Computed values

formula  symmetry  system  method  remark  surface energy [J/m2]
(100)-oriented Fe3Zn surface  Fm-3m  -  r2SCAN  -  2.10
(11-23)-oriented V12Ni3Ga4N4S surface  R3  non-spin-polarized  r2SCAN  -  2.44
(100)-oriented chalcopyrite LiInTe2 surface  -  -  r2SCAN  perhaps lowered by a distortion  0.44
(011)-oriented ThSe2 surface  Pnma  -  r2SCAN+rVV10  -  0.72
ScZrFe3Ge  P63mc  (0001) surface  r2SCAN  -  2.11
(211)-oriented cubic FeV2O4 surface  -  -  r2SCAN+rVV10  may be polar  1.71
(100)-oriented LaRuH6 surface  P2/c  -  r2SCAN  perhaps lowered by a distortion  0.06
(001)-oriented ScAsS surface  Pnma  -  r2SCAN  -  0.48
(102)-oriented NbV5Hg2 surface  P-4m2  -  r2SCAN  -  2.02
BiHg3Se4I  P63mc  (10-13) surface  r2SCAN  -  0.24
(001)-oriented Y6Fe3Ni surface  Amm2  -  r2SCAN  -  1.18
(001)-oriented Ti4O4N surface  I4/m  -  r2SCAN  -  1.22
(011)-oriented MgCN2 surface  Pnma  -  r2SCAN+rVV10  -  0.73
(112)-oriented CrCoSi surface  Pnma  -  r2SCAN  -  2.37
RbCdInBi2  P21/m  (111) surface  r2SCAN+rVV10  -  0.40
(001)-oriented Fe7Co3Al10 surface  P2/m  -  r2SCAN  -  2.33